First-principles data

Formula & Case & Method & Remark & Mo-C distance in the transition state (breaking bond) [Å] & Net Bader charge on the adsorbate in the transition state [e] & Zero-point correction to the forward barrier [eV] \\
\hline
reaction Mo(cyclo[C(CH2)CHCHCHCHCH])(PhMe)* → Mo(PhMe)* + cyclo[C(CH2)CHCHCHCHCH]* on Mo(110) precovered with 9.1 O per nm² & 1.75 nm² surface supercell & rev-vdW-DF2 & the saddle has no imaginary mode on a rigid slab; the saddle is mainly another motion than the bond's breaking & 2.70 & -0.40 & -0.06 \\